Simulation summary

Zr₂Hf₂HgN₃ [P6₃/mmc]
functional: r2SCAN meta-GGA
magnetic moment per atom: 0.00 Bohr magnetons per atom